DFT results

antiperovskite Sc₃InN
functional: r²SCAN
net magnetic moment μ: 0.00 Bohr magnetons per atom

KAuF₆ (potassium hexafluoroaurate) (R3̄, no. 148), temperature: 300
functional: Boltzmann equation in r2SCAN
average lattice thermal conductivity at 300 K (r2SCAN): 0.62 W m-1 K-1
worst-direction phonon thermal conductivity k_ph at 300 K (Boltzmann transport, r2SCAN): 0.60 W m-1 K-1
ratio of maximum to minimum directional lattice thermal conductivity at 300 K from the Boltzmann transport equation with the r2SCAN functional: 1.12
average phonon broadening relative to mode frequency at 300 K from the BTE with the r2SCAN functional: 7.7 %
proportion of κ_L due to wave-like phonon tunnelling at 300 K (Boltzmann equation, r2SCAN): 27 %